DFT results

1. AlGa3N4 (P-43m): DFT-r2SCAN longitudinal wave speed cL in a polycrystal 8.026 km s⁻¹, S-wave velocity of the polycrystalline material 4.581 km s⁻¹, elastic Debye temperature θD 677.9 K
2. V-Mo-Mn compound VMo2Mn (No. 216): DFT-PBEsol longitudinal wave speed cL in a polycrystal 6.812 km s⁻¹, S-wave velocity of the polycrystalline material 3.642 km s⁻¹, elastic Debye temperature θD 509.1 K
3. Cd1 S1 Te3 Zn3 (No. 38): DFT-PBEsol longitudinal wave speed cL in a polycrystal 3.846 km s⁻¹, S-wave velocity of the polycrystalline material 2.001 km s⁻¹, elastic Debye temperature θD 222.1 K
4. Ca3NF3 (Pm-3m): PET-MAD-S 1.6 (machine-learned potential) longitudinal wave speed cL in a polycrystal 7.447 km s⁻¹, S-wave velocity of the polycrystalline material 4.499 km s⁻¹, elastic Debye temperature θD 591.3 K
5. Ba1 Ca1 S1 Se1 (No. 1): DFT-PBEsol longitudinal wave speed cL in a polycrystal 4.524 km s⁻¹, S-wave velocity of the polycrystalline material 2.596 km s⁻¹, elastic Debye temperature θD 281.6 K
6. Eu1 La1 Po2 (No. 123): DFT-PBEsol longitudinal wave speed cL in a polycrystal 3.020 km s⁻¹, S-wave velocity of the polycrystalline material 1.663 km s⁻¹, elastic Debye temperature θD 168.7 K
7. Br3 Cd1 I3 In1 Tl1 (No. 1): DFT-PBEsol longitudinal wave speed cL in a polycrystal 2.134 km s⁻¹, S-wave velocity of the polycrystalline material 1.043 km s⁻¹, elastic Debye temperature θD 105.0 K
8. LiNiH3 (Pm-3m): PET-OMat-S (machine-learned potential) longitudinal wave speed cL in a polycrystal 7.309 km s⁻¹, S-wave velocity of the polycrystalline material 4.355 km s⁻¹, elastic Debye temperature θD 758.7 K
9. Sc-Ru-Li-Ag compound Sc6Ru2LiAg3 (No. 107): DFT-PBEsol longitudinal wave speed cL in a polycrystal 4.870 km s⁻¹, S-wave velocity of the polycrystalline material 2.576 km s⁻¹, elastic Debye temperature θD 326.1 K
10. Ir-Fe-Ni compound Ir2FeNi (No. 119): DFT-PBEsol longitudinal wave speed cL in a polycrystal 5.264 km s⁻¹, S-wave velocity of the polycrystalline material 2.897 km s⁻¹, elastic Debye temperature θD 415.0 K
11. Co2RuSn (Fm-3m): DFT-HSE06 (remark: doubtful: the cell is unstable against strain in DFT) longitudinal wave speed cL in a polycrystal 4.988 km s⁻¹, S-wave velocity of the polycrystalline material 2.703 km s⁻¹, elastic Debye temperature θD 369.1 K
12. Mn-Ni compound Mn3Ni (No. 221): MEAM (force field) longitudinal wave speed cL in a polycrystal 5.247 km s⁻¹, S-wave velocity of the polycrystalline material 2.493 km s⁻¹, elastic Debye temperature θD 363.5 K
13. Ru-Sn compound RuSn (No. 221): DFT-PBEsol longitudinal wave speed cL in a polycrystal 5.041 km s⁻¹, S-wave velocity of the polycrystalline material 2.469 km s⁻¹, elastic Debye temperature θD 325.4 K
14. half-Heusler TaIrGe: PET-OMAD-S (machine-learned potential) longitudinal wave speed cL in a polycrystal 4.598 km s⁻¹, S-wave velocity of the polycrystalline material 1.892 km s⁻¹, elastic Debye temperature θD 244.5 K
15. Al1 Ga3 S2 Se4 (No. 8): DFT-PBEsol longitudinal wave speed cL in a polycrystal 3.356 km s⁻¹, S-wave velocity of the polycrystalline material 1.741 km s⁻¹, elastic Debye temperature θD 193.2 K
16. cubic antiperovskite Sr3SiO (No. 221): SevenNet-l3i5 (machine-learned potential) longitudinal wave speed cL in a polycrystal 4.381 km s⁻¹, S-wave velocity of the polycrystalline material 2.525 km s⁻¹, elastic Debye temperature θD 281.2 K